DFT results

At the PBEsol+D3(BJ) level, a (110) slab of rutile GeO₂ (P4₂/mnm, No. 136) (thickness t = 12.5 Å) (remark: doubtful: it includes the strain energy of another functional's geometry) shows an E_surf of 1.35 J/m^2.

At the PBEsol level, B_C (next to 3 Si and 1 Sn) in C₂GeSi₂Sn (P3m1, No. 156) (substitution level 1/8) (remark: doubtful) shows an energy of substitution of -1.42 eV.